Simulation summary

LDA gives AlP in P63/mmc a formation energy of -0.36 eV/atom. In experiments on AlP (F-43m), the formation enthalpy is -166.5 kJ/mol (single crystal, 298 K).

HSE06+D3 predicts that Mg$_{2}$CdBr$_{6}$ in C2/m, #12 has a volume of 28.4 Å³/atom.

r2SCAN+rVV10 predicts that C10H18Br2N4S2Sn in P-1 (+2.4% uniaxial strain along [010]) (remark: doubtful: the cells may differ in a second way, such as a distortion that only some of them made, so their differences needn't come from the stated change) has a calculated band gap of 3.82 eV.

PBEsol gives K$_{2}$NiCl$_{5}$ in I4mm, #107 (on the lattice of Rb2NiCl5) a bulk modulus of 9 GPa.